r2SCAN run on rhombohedral Gd4Ba3O9 (space group R3) finished: magnetic moment = 0.00 μB/atom
HSE06 configuration-coordinate curves (equal parabolas), with PBE+U band edges corrected to HSE06 run on Zn point defect in the Al2Ga34N36 host finished: barrier to hole capture = 0.121 eV
r2SCAN+rVV10 run on monoclinic ZrTeO4 (space group P21/c) finished: formation energy = -2.43 eV/atom
PBEsol run on Os/Co3/Ag1 at +0.5% strain finished: strain energy of magnet and cap = 2.31 J/m²
PBE run on H in W containing 20 ppm Hf at 270 °C finished: trap's binding energy = 0.239 eV
r2SCAN run on rhombohedral YOF (space group R-3m) finished: electronic permittivity by r2SCAN = 3.24
r2SCAN+rVV10 run on K2SnBr6 (space group P4/mnc) finished: density = 3.93 g/cm³, energy above competing phases = -64 meV/atom, cohesive energy = 2.94 eV/atom [observed: K2SnBr6 (phase not stated): density = 3.783 g/cm³]
r2SCAN run on tetragonal Pt2AcGe2 (space group I4/mmm) finished: theoretical band gap = 0.00 eV
r2SCAN run on La2ZnTiO6 (space group R-3) finished: formation energy = -3.26 eV/atom
r2SCAN run on tetragonal Sn2AuPt5 (space group I4mm) finished: density = 17.58 g/cm³, energy above competing phases = 85 meV/atom, cohesive energy = 5.08 eV/atom, states at Fermi level = 0.37 per eV per atom
HSE06 run on Cs4Al2O5 (space group P-3m1) finished: theoretical band gap = 3.84 eV
VASP (PBE) run on Al3InP4 region 1.15 µm thick with a doping level of 1 × 10¹⁵ cm⁻³ finished: breakdown voltage = 69.3 V, electrons' ionisation threshold = 2.89 eV, electrons' drift velocity at breakdown = 0.687 10⁷ cm/s
r2SCAN run on rhombohedral PtMgF6 (space group R-3) finished: theoretical band gap = 3.03 eV
VASP (PBEsol with hybrid band edges) run on Ge:Ga ([Ga] = 10^20.41 cm⁻³) grown at 700 °C finished: log10 of the holes per cm³ = 20.41, log10 of the solubility per cm³ = 20.49
r2SCAN+rVV10 run on hexagonal YbC6 (space group P63/mmc) finished: density = 5.73 g/cm³, energy above competing phases = 53 meV/atom, cohesive energy = 7.01 eV/atom, states at Fermi level = 0.25 per eV per atom
r2SCAN+rVV10 run on tetragonal ZrPaSb (space group I4/mmm) finished: formation energy = -0.47 eV/atom
r2SCAN run on monoclinic cupric dichromate (space group C2/c) finished: formation energy = -1.53 eV/atom
VASP (HSE06 single points, Freysoldt) run on Sc–V_O pair (threefold O site) in polar-phase HfO2 for Δμ(O) = −2.6 eV finished: relaxation energy of the first electron = 1.14 eV, optical depth of the first electron = 3.24 eV, binding energy = 0.906 eV
HSE06 run on orthorhombic CaLiSb (space group Pnma) finished: theoretical least direct gap = 1.22 eV
r2SCAN run on monoclinic InPtPd (space group C2/m), (11-2) surface plane finished: surface energy = 1.22 J/m2
VASP (RPBE) run on Au3Pd/Re/Os(0001), 200 °C finished: d-band centre = -3.77 eV, lowest exchange energy with the second layer = 1.94 eV, CO adsorption energy = -0.761 eV, M-CO stretch of atop CO = 382 cm⁻¹, CO coverage = 0.00 ML
the study of a defect (r2SCAN, against HSE06's band edges) run on tetragonal Be2SiS4 (space group I-4), phosphorus dopant on a sulfur site (P_S) finished: defect's formation energy in mid-gap, under the growth that favours it = 1.35 eV
r2SCAN run on CaCo2Si2 (space group I4/mmm) finished: magnetic moment = 0.00 μB/atom
NEVPT2 run on RbMgCl3 (space group P63/mmc), ion: Ni2+, site: Mg finished: energy of Ni²⁺'s ³T2 band = 0.93 eV, energy of Ni²⁺'s ³T1(F) band = 1.59 eV, energy of Ni²⁺'s ³T1(P) band = 3.16 eV
r2SCAN run on Mg7O6(OH)2 (space group P-3m1) finished: electronic permittivity by r2SCAN = 2.89
HSE06 run on ThNCl (space group P4/nmm) finished: theoretical least direct gap = 3.96 eV
r2SCAN run on Li4Ca3O5 (space group R-3m) finished: density = 2.88 g/cm³, cohesive energy = 4.82 eV/atom
r2SCAN+rVV10 run on antiperovskite rubidium auride oxide, (310) surface plane finished: surface energy = 0.32 J/m2
r2SCAN+rVV10 run on HgZnSeS (space group P3m1) finished: magnetic moment = 0.00 μB/atom
r2SCAN run on tetradymite-type Hf2PTe2 finished: magnetic moment = 0.00 μB/atom
r2SCAN+rVV10 run on rhombohedral BaPbB2O6 (space group R-3) finished: magnetic moment = 0.00 μB/atom
r2SCAN run on tetragonal Pb2Pt (space group I4/mcm) finished: density = 14.15 g/cm³, energy above competing phases = 61 meV/atom, cohesive energy = 3.94 eV/atom, states at Fermi level = 0.48 per eV per atom